First-principles data

Crystal & Space group & System & Theory & Remark & Result \\
\hline
amorphous 2:1:1 indium-gallium-zinc oxide & - & In atom (bonded to 6 O; 2.99 Å from the defect) at interstitial H (charge -1; as a hydroxyl; nearest metals In at 2.5 Å, In at 2.7 Å, Zn at 2.7 Å, In at 2.8 Å and Ga at 3.0 Å) & r2SCAN & such values missed their lab check, which had only other elements; a learned potential made the glass; metals trap two of the electrons, and in HSE06 such forms are almost never as stable as charge +1; includes a lasting rearrangement of the glass & ¹¹⁵In C_Q 95 MHz; electric field gradient asymmetry parameter 0.52 \\
Si$_2$Cl$_6$ on Si-terminated C54-TiSi$_2$(111) & - & - & r2SCAN+rVV10//rev-vdW-DF2 & the same calculation in rev-vdW-DF2 missed its lab check & energy of adsorption (negative = exothermic) -0.50 eV; formation energy taking HCl(g), SiH$_4$(g) and H$_2$(g) as reference states -5.42 eV \\
fully passivated Ge(100)-2×1 with one OH on each dimer atom along one side of the row and one H on each along the other & - & band of the antisymmetric C-H stretch of CH3 bonded to N (the 2nd highest in wavenumber of 3 such; one mode per cell) at the reacting site after the step O-H* + Hf(NEtMe)4 → O-Hf(NEtMe)3* + HNEtMe, 1.3 nm² surface cell & rev-vdW-DF2 & the product may have lower forms & ⟨d⟩ of the stretching bonds 1.104 Å \\
reaction Al(N(CH3)2)2(Me-amd)* → Al(N(CH3)2)2* + Me-amd* on Al-terminated RuAl(100) & - & Me-amd: N,N'-dimethylacetamidinate & harmonic transition-state theory on rev-vdW-DF2 & this method missed its lab check on barriers; the saddle is mainly another motion than the bond's breaking & log10(k$_1$/s⁻¹), forward step, T = 200 °C 6.0; log10(k$_1$/s⁻¹), forward step, T = 300 °C 7.4; log10(k$_1$/s⁻¹), forward step, T = 400 °C 8.4; log10 of the reverse rate constant in s⁻¹ at 300 °C, per site at unit coverages 3.3; reactive sticking coefficient at 300 °C (log10) 0.0 \\
surface reaction HF(ads) → F(ads) + H(ads) on Mo(110) & - & - & rev-vdW-DF2 & this method missed its lab check & E$_a$ from the adsorbed reactant 0.10 eV; transition-state energy referenced to the vapour-phase reactant -0.21 eV \\
3C-SiC & No. 216 & Zn-on-Si substitution ($\mathrm{Zn_{Si}}$), ground-state configuration in each charge state & HSE06 & not checked against measurements & minimum principal component of the elastic dipole tensor for q = 0 (positive = expansive) 4.9 eV; intermediate eigenvalue of the elastic dipole tensor in charge state 0 (positive for lattice expansion) 4.9 eV; largest principal value of the elastic dipole tensor in charge state 0 (positive for lattice expansion) 12.7 eV \\
gas-phase reaction TiI4 → TiI3 + I & - & - & r2SCAN+rVV10//PBE0-D3(BJ) & not checked against measurements & reaction enthalpy Δ$_r$H at T = 298 K 261.4 kJ mol⁻¹ \\
o-HfO$_2$ & No. 29 & N at an interstitial site ($\mathrm{N_{i}}$), in the lowest-lying minimum on its diffusion path & r2SCAN & depends on the cell's size; a rival form or path lies close; not checked against measurements & trace of the relaxation volume tensor for q = -3, E$_F$ at the VBM 11.3 Å^3; defect relaxation volume in charge state -3 at E$_F$ = E$_{CBM}$ 5.9 Å^3 \\
Y2MgCu2 & P4/mbm & r2SCAN structure & PBEsol & - & average Fermi velocity 3.55 ×10⁵ m/s \\
F on O's site in amorphous InGaZnO4 (cooled at 3 K/ps) & - & mean over sites & HISS & a learned potential made the glass; not checked against measurements & incorporation energy of ½F$_2$ into the O vacancy (initial charge 0, final charge +1, Fermi energy at the CBM, negative if exothermic) -4.44 eV; incorporation energy of ½F$_2$ into the O vacancy (initial charge +2, final charge +1, Fermi energy at the CBM, negative if exothermic) -5.37 eV \\
baddeleyite (ZrO$_2$) & - & As-on-O substitution ($\mathrm{As_{O}}$), Wyckoff 4e, neighbour shell 3 × Zr + 1 × O, d$_{avg}$ = 2.21 Å & r2SCAN & - & nearest-neighbour distance d$_{NN}$ of As (neighbour: O), charge +5 1.80 Å; arsenic displacement from the lattice site in the +5 charge state 1.79 Å; nearest-neighbour distance d$_{NN}$ of As (neighbour: O), charge +3 1.83 Å; arsenic displacement from the lattice site in the +3 charge state 1.33 Å; nearest-neighbour distance d$_{NN}$ of As (neighbour: O), charge +1 1.99 Å; arsenic displacement from the lattice site in the +1 charge state 1.37 Å \\
a-SiO$_2$ slab with 4.1 surface OH per nm² & - & reaction O-[C3H9Si]* + Hf(NEtMe)4 → O-Hf(NEtMe)3* + [C3H9Si]NEtMe (Hf(NEtMe)4 = tetrakis(ethylmethylamido)hafnium) at a full inhibitor layer of (dimethylamino)trimethylsilane (bound by SiMe3(NMe2) + H* → SiC3H9* + C2H7N; 2.8 per nm²), surface cell area 1.45 nm² & ωB97M-V//r2SCAN+rVV10 & not checked against measurements; a higher saddle may lie on the way; from a constrained structure, not a true saddle; one patch of a glass that a learned potential made; the slab has a lower form & apparent barrier (transition state vs. separated reactants) 1.60 eV; reaction barrier from the adsorbed state 2.49 eV \\
gaseous Si(OSiMe3)4 & - & - & PBE0-D3(BJ) & - & interatomic distance between the central silicon atom and the oxygen atom of the ligand 1.616 Å; IAO net atomic charge on the central silicon atom 1.80 e; central-atom Si charge from Bader charge analysis 3.30 e \\
bare W(110) & - & reaction Hf(MeCp)2Me(OMe) → C14H19HfO* + H* (by C-H scission; Hf(MeCp)2Me(OMe) = methoxo(methyl)bis(methylcyclopentadienyl)hafnium) at a full inhibitor layer of acetylacetone (enol) (bound by Hacac → C5H7O2* + ½ H2; 2.7 per nm²), 1.48 nm² cell & optB88-vdW//r2SCAN+rVV10 & not checked against measurements; an unconfirmed saddle & apparent barrier (transition state vs. separated reactants) 1.03 eV; reaction barrier from the adsorbed state 2.01 eV; E$_{TS}$(inhibited) − E$_{TS}$(uninhibited), each at its best site 3.27 eV \\
intermediate of the gas-phase ligand exchange WH2Cp2 + AlH3 → WH3Cp + AlH2Cp & - & 2S+1 = 1, both reactant-side and product-side bonds present & ωB97X-D3(BJ) & - & Al-C bond distance (bond that forms during the reaction) 1.96 Å; bond order (Mayer) of the Al–C bond formed on going from reactants to products 1.01 \\
SiO$_2$/Si(001) stack (structure 3) & - & regular Si-Si bond with added F (charge 0; spin moment 1 μB; 0.5 Å into the Si from the interface; nearest its centre are Si at 0.6 Å, O at 1.2 Å and O at 1.9 Å) in a stack & PBEsol on HSE06 geometries & atoms' shifts narrowly missed their lab check; one small model of the interface; the passivant doesn't stay bonded at the defect; the named bond stays whole, and another breaks & initial-state Si 2p binding energy shift due to the defect, for a single atom 0.6 Å from the defect centre 0.14 eV; initial-state O 1s binding energy shift due to the defect, for a single atom 1.2 Å from the defect centre 0.08 eV; initial-state O 1s binding energy shift due to the defect, for a single atom 1.9 Å from the defect centre 0.05 eV; initial-state Si 2p binding energy shift due to the defect, for a single atom 2.3 Å from the defect centre -0.14 eV; initial-state Si 2p binding energy shift due to the defect, for a single atom 2.9 Å from the defect centre 0.05 eV; initial-state Si 2p binding energy shift due to the defect, for a single atom 3.3 Å from the defect centre -0.18 eV \\
cyclo-CH$_2$CH$_2$CH$_2$CHCH adsorbed on the Al/Co-terminated CoAl(110) surface & - & - & optB88-vdW//rev-vdW-DF2 & the same calculation in rev-vdW-DF2 missed its lab check & energy of adsorption (negative = exothermic) -1.25 eV; formation energy relative to CH$_4$(g) and H$_2$(g) 3.55 eV \\
alpha-Al$_2$O$_3$ & No. 167 & C–Hf complex ($\mathrm{C_{O}}$–$\mathrm{Hf_{Al}}$), charge -1, C1 symmetry, local vibrational mode: the 2nd highest of 2 & r2SCAN & its lab check passed, but had no case like this & ¹²C→¹³C isotope shift of the harmonic frequency for the defect's C atom -23.1 cm⁻¹ \\
Al2O3 on In-terminated InAs(001) & - & In atom (bonded to 4 As at 2.63 to 2.64 Å; 6.7 Å into the InAs from the interface) in a stack & PBEsol ΔSCF on HSE06 geometries & atoms' shifts narrowly missed their lab check; one small model of the interface & In 3d BE shift (reference: mean peak position inside the InAs) 0.01 eV; initial-state In 3d CLS (vs. InAs interior average) 0.01 eV; core-hole screening contribution to the In 3d shift with respect to the average line in the interior of the InAs 0.00 eV \\
isolated Co_ad on Cu(100) (biaxial tension, ε = 1.5%) & - & - & r2SCAN+rVV10 & - & adatom–surface-atom exchange energy -0.211 eV \\
gaseous LaClBr & - & name: bromochlorolanthanum & ωB97M-V//ωB97X-D3(BJ) & not checked against measurements & adiabatic electron affinity 1.34 eV \\
c-In$_2$O$_3$ & - & F–Si complex ($\mathrm{F_{O}}$–$\mathrm{Si_{In}}$), charge +2, on the In site with 6 O at 2.13 to 2.23 Å, atom: F with 3 In at 2.16 to 2.23 Å, 4 O at 2.64 to 2.79 Å and 1 Si at 2.80 Å, part of the defect & r2SCAN & - & QTAIM atomic charge of F in the ground state -0.80 e \\
monoclinic (P21/c) Hf0.5Zr0.5O2 with Ga on 6.25% of the cation sites and compensating vacancies on 1.56% of the O sites & - & clamped to the polar phase's (111) plane at +2% biaxial strain, in its own lowest orientation, one quasi-random Hf15Zr15Ga2O63 cell & r2SCAN+rVV10 & - & cell volume normalized per cation site 33.36 Å^3; mean in-plane stress (tensile positive) -2.3 GPa \\
2H-WSe$_2$ (P63/mmc) with a substitutional Re_W density of 6.7×10²⁰ cm⁻³ (4.17% of the W sublattice) & - & bulk layered crystal, periodic array of neutral dopants, at the undoped r2SCAN+rVV10 lattice, site symmetry mm2, no spin-orbit coupling & LAK on r2SCAN+rVV10 geometries & not checked against measurements; another form is close in energy, and other methods may prefer it; other states lie between the host-like edges & calculated ΔE$_g$ on doping (host-like band edges) 0.023 eV \\